Q: What does r²SCAN+rVV10 give for C2H4 on a free-standing WS2 monolayer (coverage 0.72 per nm², intact)?
A: The closest-contact distance between adsorbate C and surface S atoms not bonded to each other is 3.50 Å, the largest change in C-H bond length on adsorption is 0.002 Å and the largest change in C-C bond length on adsorption is 0.001 Å.